Calculated properties

We ran r²SCAN + one-dimensional multiphonon theory with HSE06 coupling on a Rh-for-Hf substitution in monoclinic hafnium oxide (P2$_{1}$/c) (total spin moment of 1 μB in the -2 charge state and 0 μB in the -3 charge state, with a metastable structure in the -2 charge state) (remark: depends on where the coupling is taken; such values missed their lab check badly, and real capture can be far faster) and found that its direct non-radiative multiphonon capture cross-section for electrons at room temperature, defect initially in charge state -2 is 1.9e-22 cm².
When ideal flat Al-terminated Zr$_{4}$Al$_{3}$(0001) surface of the P6/mmm phase, free of adsorbates ((1×1) slab) is calculated with PBEsol + Boltzmann transport (remark: the same calculation in r2SCAN missed its lab check on pure metals; some states' velocities are unsure), the degree of diffuse electron scattering, 1 - p (0 when purely specular) is 0.196, the slope of film resistivity versus inverse thickness per surface, thick-film limit is 5.27 μΩ cm nm, the diffuse scattering fraction 1 - p before relaxation (0 for specular scattering) is 0.117 and the Δρ·d per surface, thick-film limit, p = 0 is 26.83 μΩ cm nm.
When the reaction [C6H5N]H* + Hf(NMe2)4 → [C6H5N]Hf(NMe2)3* + HNMe2 (Hf(NMe2)4 = tetrakis(dimethylamido)hafnium) at a full inhibitor layer of aniline (bound by aniline + OH* → C6H6N* + H2O; 3.9 per nm²) on a-Ta$_{2}$O$_{5}$ with an OH site density of 4.7 sites/nm² (1.27 nm² supercell, gas pressure 10 Pa) is calculated with transition-state theory on r²SCAN+rVV10 (remark: not checked against measurements; from a constrained structure, not a true saddle; one patch of a glass that a learned potential made; the slab has a lower form; with estimated vibrations), the E$_{a}$(from adsorbed state, 250 °C) in the Arrhenius rate law is 1.47 eV, the log10(A / s⁻¹) for the reaction from the adsorbed state at 250 °C is 8.5, the lg(k/s⁻¹) for the reaction starting from the adsorbed state, 250 °C is -5.8 and the log10 γ (γ = reaction probability per collision) at 250 °C is -18.7.
When Zr on Al's site in zinc-blende AlAs (F-43m) (charge +1, no free-carrier scattering, 1e20 defects/cm³) is calculated with PBEsol (partly with r²SCAN force constants) + T-matrix and Boltzmann transport (remark: the same calculation in r2SCAN missed its lab check on dopants that give free carriers; the defect's scattering is probably a little low), the mean phonon relaxation rate due to defect scattering at 0.5 THz is 0.094 ns⁻¹, the mean phonon relaxation rate due to defect scattering at 1 THz is 2.1 ns⁻¹, the mean phonon relaxation rate due to defect scattering at 1.5 THz is 37 ns⁻¹, the mean phonon relaxation rate due to defect scattering at 2 THz is 140 ns⁻¹, the mean phonon relaxation rate due to defect scattering at 3 THz is 67 ns⁻¹ and the mean phonon relaxation rate due to defect scattering at 4 THz is 52 ns⁻¹.